Simulation summary

tetragonal Sr$_4$V$_3$O$_{10}$ (#139) by r2SCAN+U → computed E$_{gap}$ 0.00 eV
tetragonal LiBeP (#129) by DD-r2SCANH → computed E$_{gap}$ 2.10 eV
triclinic Cu$_2$ZnSiTeSe$_3$ (#1) by DFT-HSE06 → computed E$_{gap}$ 1.81 eV
monoclinic Cd$_4$SiSe$_6$ (#9) by DFT-HSE06 → computed E$_{gap}$ 1.79 eV; vs experimental value: band gap = 1.74 eV (single crystal, direct, photocurrent quantum yield spectra)
Zn2SiTe4 (I-42m) by DD-RSH-CAM with spin-orbit coupling → computed E$_{gap}$ 1.90 eV
tetragonal KLiTe (#129) by DFT-HSE06 → computed E$_{gap}$ 3.28 eV
monoclinic InTeCl (#14) by DFT-HSE06 → computed E$_{gap}$ 2.53 eV
ZrAl3-type Pd$_3$In (#139) by DFT-r2SCAN → computed E$_{gap}$ 0.00 eV
monoclinic BaTe$_3$O$_7$ (#14) by DFT-HSE06 → computed E$_{gap}$ 4.51 eV
Sr7Sn(BO3)6 (R-3) by DD-r2SCANH with spin-orbit coupling → computed E$_{gap}$ 7.63 eV
monoclinic Cu$_2$CdSnSeS$_3$ (#8) by DFT-HSE06 → computed E$_{gap}$ 0.99 eV
tetragonal Mg$_2$HgZn$_2$Se$_5$ (#119) by DD-RSH-CAM with spin-orbit coupling → computed E$_{gap}$ 2.43 eV
orthorhombic InSb$_3$S$_6$ (#36) by HSE06+D3 → computed E$_{gap}$ 1.99 eV
CrF3 (R-3c) by DFT-HSE06 → computed E$_{gap}$ 5.31 eV
orthorhombic NdFeO$_3$ by r2SCAN+U (remark: 4f levels left out) → computed E$_{gap}$ 2.69 eV; vs experimental value: optical gap = 2.06 eV (orthorhombic)
monoclinic Hf$_2$(PO$_4$)$_2$(SO$_4$) (#7) by DFT-HSE06 → computed E$_{gap}$ 7.04 eV
hexagonal Lu$_3$AlN$_2$ (#194) by DFT-r2SCAN → computed E$_{gap}$ 0.00 eV
CuPt-ordered GaAlAs2 (R3m), start: r²SCAN by GW (G0W0 from r2SCAN) → computed E$_{gap}$ 1.97 eV
Na3BiO(OH)4·2H2O (P-1, #2) by DFT-HSE06 → computed E$_{gap}$ 5.41 eV
orthorhombic LiSrSb (#62) by evGW0 → computed E$_{gap}$ 1.69 eV
tetragonal ordered Mg$_{0.2}$Hg$_{0.8}$Te (#119) by r2SCAN+rVV10 → computed E$_{gap}$ 0.09 eV
KSrBi2O6 (I-42m) by DFT-r2SCAN → computed E$_{gap}$ 0.00 eV
trigonal Cd$_4$O$_3$(OH)$_2$ (#164) by DD-r2SCANH with spin-orbit coupling → computed E$_{gap}$ 2.26 eV
tetragonal ordered Mg$_{0.75}$Hg$_{0.25}$Te (#121) by DFT-HSE06 → computed E$_{gap}$ 2.28 eV
cubic spinel ZnGa$_2$O$_4$ by DFT-HSE06 → computed E$_{gap}$ 4.46 eV
cubic ordered Mg$_{0.25}$Cd$_{0.75}$S (#215) by DFT-HSE06 → computed E$_{gap}$ 2.70 eV
hexagonal RbY$_3$Te$_4$ (#194) by DFT-PBEsol → computed E$_{gap}$ 0.00 eV
tetragonal In$_2$GeS (#122) by G0W0 with spin-orbit coupling → computed E$_{gap}$ 0.49 eV
rhombohedral Sr$_2$Hf$_7$O$_{16}$ (#148) by DFT-HSE06 → computed E$_{gap}$ 6.16 eV
BiPd2Te3 (P-3m1) by r2SCAN+rVV10 → computed E$_{gap}$ 0.00 eV
orthorhombic BeI$_2$ (#72) by HSE06+D3 → computed E$_{gap}$ 4.65 eV
orthorhombic TaNbO$_5$ (#62) by DFT-r2SCAN → computed E$_{gap}$ 2.99 eV